Computed values

ωB97X-D3(BJ) gives the reactant complex of the gas-phase ligand exchange BCl(CH3)2 + Al(CH3)3 → B(CH3)3 + Al(CH3)2Cl (singlet) an entropy at 298 K and 1 bar relative to the separated reactants of -159.7 J/(mol K) and a total Hirshfeld charge on the first reactant's atoms of 0.19 e. ωB97X-D3(BJ) predicts that the reactant complex of the gas-phase ligand exchange Nb((CH3)3CN)(N(CH3)2)3 + Zn(C2H5)2 → Nb((CH3)3CN)(N(CH3)2)2(C2H5) + Zn(N(CH3)2)(C2H5) (total electron spin 0) has an entropy at 298 K and 1 bar relative to the separated reactants of -207.2 J/(mol K) and a total Hirshfeld charge on the first reactant's atoms of 0.23 e. ωB97X-D3(BJ) gives the reactant complex of the gas-phase abstraction NiCl2 + GeH3 → NiCl + GeH3Cl (doublet) an entropy at 298 K and 1 bar relative to the separated reactants of -132.5 J/(mol K), a Ni-Ge distance (additional bond between the two reactants) of 2.34 Å, a Ni-Ge Mayer bond order (additional bond between the two reactants) of 0.64, a total Hirshfeld charge on the first reactant's atoms of -0.22 e and a net spin population on the first reactant's atoms of 1.12. ωB97X-D3(BJ) gives the reactant complex of the gas-phase abstraction MoH2(EtCp)2 + OH → MoH2(cyclo[C(CH2CH2)CHCHCHCH])(EtCp) + H2O (doublet spin state) an entropy at 298 K and 1 bar relative to the separated reactants of -136.6 J/(mol K), a Mo-O distance (additional bond between the two reactants) of 2.01 Å, a Mo-O Mayer bond order (additional bond between the two reactants) of 0.92, a total Hirshfeld charge on the first reactant's atoms of 0.25 e and a net spin population on the first reactant's atoms of 1.00. ωB97X-D3(BJ) predicts that the initial complex formed between Al(CH3)2Cl and CH3SH in the gas phase before protolytic cleavage to Al(CH3S)(CH3)Cl and CH4 (total electron spin 0) has an entropy at 298 K and 1 bar relative to the separated reactants of -160.5 J/(mol K) and a total Hirshfeld charge on the first reactant's atoms of -0.30 e. ωB97X-D3(BJ) gives the initial complex of RhCl3 with SiH2I2 on the gas-phase ligand-exchange pathway to RhCl2I + SiH2ClI (total electron spin 0) (remark: a ground state's spin is unsure) an entropy at 298 K and 1 bar relative to the separated reactants of -182.8 J/(mol K). ωB97X-D3(BJ) predicts that the initial complex formed between Ta(OH)3I2 and H2O in the gas phase before protolytic cleavage to Ta(OH)4I and HI (total electron spin 0) has an entropy at 298 K and 1 bar relative to the separated reactants of -134.5 J/(mol K) and a total Hirshfeld charge on the first reactant's atoms of -0.18 e. ωB97X-D3(BJ) gives the reactant complex of the gas-phase reaction Ru(C2H5)Cp(CO)2 + SiCl(OSiH3)3 → Ru(C2H5)Cl(CO)2 + Si(OSiH3)3(cyclo[CHCHCHCHCH]) (singlet; second reactant: a molecular model of a chloride; surface modeled: silica) an entropy at 298 K and 1 bar relative to the separated reactants of -201.9 J/(mol K) and a total Hirshfeld charge on the first reactant's atoms of 0.04 e. ωB97X-D3(BJ) predicts that the product complex for the gas-phase ligand-exchange reaction SnCl2 + AlH(CH3)2 → SnHCl + Al(CH3)2Cl (total electron spin 0) has an entropy at 298 K and 1 bar relative to the separated reactants of -178.7 J/(mol K), a Cl-Al distance (additional bond between the two reactants) of 2.30 Å, a Cl-Al Mayer bond order (additional bond between the two reactants) of 0.62 and a total Hirshfeld charge on the first reactant's atoms of 0.08 e. ωB97X-D3(BJ) predicts that the product complex of the gas-phase protolysis Pt(CH3)3Cp + CH3C(O)OH → Pt(CH3C(O)O)(CH3)2Cp + CH4 (total electron spin 0) has an entropy at 298 K and 1 bar relative to the separated reactants of -147.2 J/(mol K) and a total Hirshfeld charge on the first reactant's atoms of 0.34 e. ωB97X-D3(BJ) gives the reactant complex of the gas-phase ligand exchange MoCl5 + Al(N(CH3)2)3 → Mo(N(CH3)2)Cl4 + Al(N(CH3)2)2Cl (doublet spin state) an entropy at 298 K and 1 bar relative to the separated reactants of -167.1 J/(mol K), a total Hirshfeld charge on the first reactant's atoms of 0.21 e and a net spin population on the first reactant's atoms of 1.00. ωB97X-D3(BJ) predicts that the post-reaction complex of the gas-phase protolysis CrO2Cl2 + N2H4 → CrO2(NH2NH)Cl + HCl (total electron spin 0) (remark: spin-contaminated) has an entropy at 298 K and 1 bar relative to the separated reactants of -127.7 J/(mol K), a total Hirshfeld charge on the first reactant's atoms of -0.46 e and a magnitude of the net spin population on the first reactant's atoms of 0.86.